Computed values

strontium ruthenium iridium silicide (SrRuIrSi₂) (I-4m2), Pt_Ru center, 1 in 5; DFT (LDA) (remark: doubtful: it includes the strain energy of another functional's geometry); substitution energy -0.71 eV
Ba-Pt-Ga compound Ba₃Pt₇Ga₂ (C2/m), Au_Pt center (6-fold site), 1 in 21; DFT-HSE06 (remark: doubtful: it includes the strain energy of another functional's geometry); substitution energy 0.36 eV
PtZrSSe₃, In_Zr center in a sheet, 1 in 6; DFT-r2SCAN; substitution energy 3.68 eV
V-Cr compound V₇Cr (I4/mmm), Nb_Cr center, 1 in 4; PET-OMat-S (machine-learned potential); substitution energy 0.47 eV
alpha-Ge₃N₄, Re_Ge center (site 2 of 2), 1 in 12; DFT-r2SCAN (remark: doubtful: two programs disagree under PBEsol); substitution energy 3.08 eV
Mg2Cd3ZnS6 (P3m1), Cu substituting for Cd (site 1 of 3), 1 in 12; N12 (remark: doubtful: it includes the strain energy of another functional's geometry); substitution energy 1.60 eV
ordered HgSe₀.₅Te₀.₅ (I-42d), S_Te center, 1 in 8; WC (remark: doubtful: it includes the strain energy of another functional's geometry); substitution energy -0.18 eV
Bi₂Si₃O₉ (P6₃/m), Hg_Bi center, 1 in 4; DFT-HSE06 (remark: doubtful: it includes the strain energy of another functional's geometry); substitution energy 5.05 eV
Hf3ZrN4 (P-6m2), S substituting for N (next to 6 Hf), 1 in 16; PET-OMat-S (machine-learned potential); substitution energy 2.51 eV
CaMg14Hf (P-6m2), Sn substituting for Mg (next to 2 Ca and 10 Mg), 1 in 28; DFT-r2SCAN; substitution energy -0.89 eV
zirconium ruthenium silicide (Zr₄Ru₇Si₆) (Im-3m), Ti_Zr center, 1 in 8; PET-OMAD-S (machine-learned potential); substitution energy 0.62 eV
zirconium nickel silicide (ZrNi₂Si₂) (I4/mmm), Cr_Zr center, 1 in 5; r2SCAN+rVV10 (remark: doubtful: it includes the strain energy of another functional's geometry); substitution energy 3.15 eV
lanthanum yttrium bismuth telluride (LaYBiTe) (R3m), P_Te center, 1 in 7; rMS-RPBEl (remark: doubtful: it includes the strain energy of another functional's geometry); substitution energy -0.26 eV
ordered CaSe₀.₂₅Te₀.₇₅ (Cmmm), S_Se center, 1 in 4; vdW-DF-cx (remark: doubtful: it includes the strain energy of another functional's geometry); substitution energy -0.36 eV
CuAu-ordered InCuS₂, Li_Cu center, 1 in 8; PET-OMat-S (machine-learned potential); substitution energy -1.83 eV
B11 AgTi (P4/nmm), Co_Ag center, 1 in 16; DFT-PBEsol; substitution energy 0.65 eV
Pt-Cu compound Pt₇Cu (Fm-3m), Sb_Cu center, 1 in 4; DFT-HSE06 (remark: doubtful); substitution energy -0.70 eV
ordered In₀.₅Al₀.₅As₀.₅Sb₀.₅ (Pm), P_Sb center (next to 1 Al and 3 In), 1 in 6; DFT-r2SCAN; substitution energy -0.60 eV
Ti6FeIn2 (P-62m), Zr substituting for Ti (13-fold site), 1 in 18; PET-OMAD-S (machine-learned potential); substitution energy -0.02 eV
tin bismuth antimonide (Sn₅BiSb₄) (Fmmm), As_Sn center (next to 1 Bi and 5 Sb), 1 in 15; DFT-PBEsol; substitution energy 0.29 eV
Nb-Pt-Pd compound Nb₂PtPd₉ (P4/mmm), In_Pd center (site 3 of 4), 1 in 18; DFT-HSE06 (remark: doubtful: it includes the strain energy of another functional's geometry); substitution energy 1.76 eV
NbS₃-I, Na_Nb center (site 1 of 2), 1 in 8; r2SCAN+rVV10; substitution energy 2.20 eV
ordered Mg₀.₅Cd₀.₅S (P-4m2), Au_Mg center, 1 in 8; DFT-HSE06; substitution energy 4.37 eV
cubic double perovskite NbAlSr₂O₆, Pb_Al center, 1 in 4; DFT-r2SCAN; substitution energy 9.11 eV
titanium vanadium tungsten carbide (Ti₃VWC₅) (R3m), P_C center (site 4 of 5), 1 in 20; DFT-r2SCAN; substitution energy 0.90 eV
Ta-V-Fe compound Ta₂VFe₃ (R-3m), W_V center, 1 in 4; DFT-PBEsol; substitution energy 0.68 eV
zirconium sulfide (ZrS₃) (P2₁/m), Al_S center (site 2 of 3), 1 in 36; PET-OMat-S+D3(BJ) (machine-learned potential); substitution energy 0.80 eV
ordered Hf₀.₇₅Ti₀.₂₅O₂ (P-43m), P_O center (3-fold site), 1 in 16; SevenNet-0 (machine-learned potential); substitution energy 7.47 eV
CuBO₂ (I-42d), In_B center, 1 in 10; r2SCAN+rVV10; substitution energy 3.19 eV
AlSr₃O₄F (I4/mcm), Cd_Al center, 1 in 4; DFT-PBEsol (remark: doubtful: two programs disagree under PBEsol); substitution energy 7.39 eV
Yb2CdS4 (I41/amd), Bi substituting for Cd, 1 in 4; DFT-HSE06; substitution energy -0.43 eV
Pt-In compound Pt₇In (Fm-3m), Ga_In center, 1 in 8; SevenNet-l3i5 (machine-learned potential); substitution energy -0.26 eV